Simulation summary

Formula, Space group, Functional, Largest longitudinal e [C/m²], Largest longitudinal d [pC/N], Largest shear d [pC/N], Size of hydrostatic d [pC/N], Largest longitudinal g [mV m/N], Largest thickness coupling k2 [%]
K6MnS4, P63mc, r2SCAN+rVV10 and HSE06, 0.37, 18.1, 20.0, 4.2, 268, 6.3